First-principles data

Crystal; Space group; System; Theory; Remark; Result
SbTeBr; P3m1; -; HSE06+D3; -; calculated band gap Eg 1.3 eV
HgZn2SSe2; Cm, #8; (010) surface plane, 6.0 Å film; SCAN+rVV10; -; electron affinity χ 4.1 eV
gamma-Si3N4; Fd-3m, #227; Rh dopant on a Si site (4-fold site), 16.7% Rh; AM05; doubtful; "net μ_spin per cell 0.200 μB; largest on-site spin moment 0.085 μB"
TiMnIrSn; F-43m, #216; neutral antisite Ir on the Mn sublattice, 32-atom cell; LAK; -; largest on-site spin moment 3.683 μB
Fe5Ni6Ga; C2/m, #12; -; PET-OMat-S (machine-learned potential); -; V/N 11 Å³ per atom
SrAu2SiTe3Se; P1; -; r²SCAN; -; calculated band gap Eg 1.2 eV
Nb2RhAl3; P63/mmc, #194; -; r²SCAN; -; V/N 15 Å³ per atom
KCaSbI6; P312, #149; -; HSE06; -; V/N 47 Å³ per atom
Hf5Co2Pt; Fmmm, #69; Pd dopant on a Pt site, 1 in 4; BEEF-vdW; doubtful: it includes the strain energy of another functional's geometry; ΔE_sub 1.1 eV
CoAl; P3m1, #156; -; PBEsol; -; net magnetization 0.5 Bohr magnetons per atom
ZrTi2Nb2N5; I4mm, #107; (110) surface plane, 6.5 Å film; HSEsol; doubtful; mean density of states in a window of roughly ±0.2 eV centred on EF 0.302 states/eV per atom
Ni4InSn6; I-42m, #121; (001) surface plane, 14.1 Å film; r²SCAN; -; mean density of states in a window of roughly ±0.2 eV centred on EF 0.438 states/eV per atom
PdNb2S4Se2; C2/m, #12; -; rVV10; -; V/N 21 Å³ per atom
Mg2ZnO3; Cmc21, #36; (110) surface plane, 9.8 Å film; HSE06; -; "average nearest-neighbor distance 1.929 Å; extent of the slab's atomic coordinates along the surface normal 8.108 Å; minimum atomic pair distance r_min 1.874 Å"
LaCuO3; Ama2; (010) surface, 6.3 Å film; r2SCAN+rVV10; -; ionization potential 4.9 eV
TiNiGe2; P4/nmm, #129; -; r²SCAN; doubtful: it includes the strain energy of another functional's geometry; E_f -0.4 eV atom⁻¹